| Compound | Symmetry | Functional | Result | lab value |
|---|---|---|---|---|
| BaCaMgAsP | Cmc2_1, No. 36 | r2SCAN+rVV10 shifted to the HSE06 gap | na(589 nm) 3.25; refractive index along the b axis at 589 nm 3.35; refractive index nc at 589 nm 3.29 | - |
| HgIn4I2Cl2 | C2/m | r2SCAN+rVV10 shifted to the HSE06 gap | refractive index n for 589 nm light polarised normal to (001) 2.82; refractive index along the b axis at 589 nm 3.93; na(589 nm) 3.46 | - |
| Rb2ScInO4 | P-3m1 | r2SCAN shifted to the HSE06 gap | ordinary refractive index at 589 nm 1.96; refractive index nc at 589 nm 1.89 | - |
| RbSnPO4 | P2_1/m, No. 11 | r2SCAN shifted to the HSE06 gap | refractive index nc at 589 nm 1.68; index of refraction for 589 nm light polarized perpendicular to the bc-plane 1.72; refractive index along the b axis at 589 nm 1.73 | - |
| RuAs3O9 | P-1, No. 2 | r2SCAN shifted to the HSE06 gap | refractive index at 589 nm in a direction 8° from the b axis 1.77; RI at 589 nm (36° from the c axis) 1.89; refractive index at 589 nm for light polarized at 31° to a 1.92 | - |
| C3H3O2N4I | P-1 | r2SCAN+rVV10 shifted to the HSE06 gap | refractive index at 589 nm nearly normal to the bc plane 1.58; RI at 589 nm (10° from the c axis) 1.99; refractive index at 589 nm in a direction 11° from the b axis 2.20 | - |
| CaLaCuTeS2 | Cmcm | r2SCAN+rVV10 shifted to the HSE06 gap | na(589 nm) 2.81; refractive index along the b axis at 589 nm 2.78; refractive index nc at 589 nm 2.85 | - |
| RbSrPuBr6 | P-31c, No. 163 | r2SCAN+rVV10 shifted to the HSE06 gap | ordinary refractive index at 589 nm 1.67; refractive index nc at 589 nm 1.65 | - |
| Cu3Ga3Te4Se2 | Cc, No. 9 | r2SCAN+rVV10 shifted to the HSE06 gap | refractive index at 589 nm for light polarized at 17° to a 3.71; refractive index along the b axis at 589 nm 3.78; RI at 589 nm (16° from the c axis) 3.83 | - |
| C6H11N9O10 | P2_1, No. 4 | r2SCAN+rVV10 shifted to the HSE06 gap | refractive index at 589 nm nearly normal to the bc plane 1.72; refractive index along the b axis at 589 nm 1.74; RI at 589 nm (3° from the c axis) 1.82 | - |
| CdV2O6 | C2/m, No. 12 | r2SCAN shifted to the HSE06 gap | refractive index along the b axis at 589 nm 2.13; RI at 589 nm (9° from the c axis) 2.13; refractive index at 589 nm nearly normal to the bc plane 2.26 | - |
| TbErW2N6 | C2/c | r2SCAN shifted to the HSE06 gap | refractive index at 589 nm for light polarized at 29° to a 2.65; refractive index along the b axis at 589 nm 2.70; RI at 589 nm (50° from the c axis) 2.77 | - |
| CsCuBr3 | C222_1, No. 20 | r2SCAN+rVV10 shifted to the HSE06 gap | na(589 nm) 3.14; refractive index along the b axis at 589 nm 3.48; refractive index nc at 589 nm 3.51 | - |
| K2PbF4 | Pbam, No. 55 | r2SCAN shifted to the HSE06 gap with spin–orbit coupling | na(589 nm) 1.59; refractive index along the b axis at 589 nm 1.60; refractive index nc at 589 nm 1.61 | - |
| Mg7NiO8 | P4/mmm | r2SCAN+U shifted to the HSE06 gap | ordinary refractive index at 589 nm 1.77; refractive index nc at 589 nm 1.74 | - |
| RaW(PO4)2 | C2/m, No. 12 | r2SCAN+U shifted to the HSE06 gap | refractive index at 589 nm in a direction 13° from the b axis 1.80; RI at 589 nm (26° from the c axis) 1.81; refractive index at 589 nm for light polarized at 29° to a 1.86 | - |
| Cs2MnGaS4 | Fddd | r2SCAN+rVV10 shifted to the HSE06 gap | na(589 nm) 2.42; refractive index along the b axis at 589 nm 2.16; refractive index nc at 589 nm 1.65 | - |
| Bi3AuO6 | Cmc2_1, No. 36 | r2SCAN shifted to the HSE06 gap | na(589 nm) 2.65; refractive index along the b axis at 589 nm 2.46; refractive index nc at 589 nm 2.39 | - |
| Rb3Ac3NpS8 | R-3m, No. 166 | r2SCAN+rVV10 shifted to the HSE06 gap | ordinary refractive index at 589 nm 2.12; refractive index nc at 589 nm 1.98 | - |
| CrO3 | Ama2, No. 40 | r2SCAN+rVV10 shifted to the HSE06 gap | na(589 nm) 2.25; refractive index along the b axis at 589 nm 2.38; refractive index nc at 589 nm 2.37 | CrO3 (Ama2): refractive index 1.634 (film, at 193 nm), refractive index 1.722 (film, at 248 nm) |
| CaZnPBr | R-3m, No. 166 | r2SCAN+rVV10 shifted to the HSE06 gap | ordinary refractive index at 589 nm 2.69; refractive index nc at 589 nm 2.54 | - |
| stannite Cu2BeSnS4 | - | r2SCAN shifted to the HSE06 gap | ordinary refractive index at 589 nm 2.94; refractive index nc at 589 nm 3.04 | - |
| C8H22I4N2Pb | P2_1/c, No. 14 | r2SCAN shifted to the HSE06 gap with spin–orbit coupling | index of refraction for 589 nm light polarized perpendicular to the bc-plane 2.08; refractive index along the b axis at 589 nm 2.23; refractive index nc at 589 nm 2.25 | - |
| Cu(HSeO3)2 | P2_1/c, No. 14 | r2SCAN shifted to the HSE06 gap | refractive index nc at 589 nm 1.72; refractive index along the b axis at 589 nm 1.81; index of refraction for 589 nm light polarized perpendicular to the bc-plane 1.87 | - |
| Rb2CeSnS4 | P2/m, No. 10 | r2SCAN+rVV10 shifted to the HSE06 gap | na(589 nm) 1.67; refractive index n for 589 nm light polarised normal to (001) 2.41; refractive index along the b axis at 589 nm 2.42 | - |
| PON | P3_2, No. 145 | r2SCAN shifted to the HSE06 gap | ordinary refractive index at 589 nm 1.80; refractive index nc at 589 nm 1.82 | - |
| BaCe2ZnP4 | Cmcm, No. 63 | r2SCAN+rVV10 shifted to the HSE06 gap | na(589 nm) 4.01; refractive index along the b axis at 589 nm 3.34; refractive index nc at 589 nm 3.89 | - |
| BaNd2Mo4O16 | C2/c, No. 15 | r2SCAN shifted to the HSE06 gap | refractive index along the b axis at 589 nm 2.10; refractive index at 589 nm for light polarized at 44° to a 2.10; RI at 589 nm (45° from the c axis) 2.12 | - |
| CsYBeF6 | P2_1/m, No. 11 | r2SCAN shifted to the HSE06 gap | refractive index at 589 nm nearly normal to the bc plane 1.49; RI at 589 nm (9° from the c axis) 1.49; refractive index along the b axis at 589 nm 1.50 | - |
| C4H4N2OS | P21/c | r2SCAN+rVV10 shifted to the HSE06 gap | refractive index at 589 nm for light polarized at 42° to a 1.60; refractive index along the b axis at 589 nm 2.08; RI at 589 nm (41° from the c axis) 2.37 | - |
| CsRbHfF6 | P-31c, No. 163 | r2SCAN shifted to the HSE06 gap | ordinary refractive index at 589 nm 1.42; refractive index nc at 589 nm 1.40 | - |
| Tl3LaPu2Se6 | C2/m, No. 12 | r2SCAN+rVV10 shifted to the HSE06 gap | n(589 nm) nearly ⊥ ab 2.75; refractive index at 589 nm for light polarized at 9° to a 2.83; refractive index along the b axis at 589 nm 2.91 | - |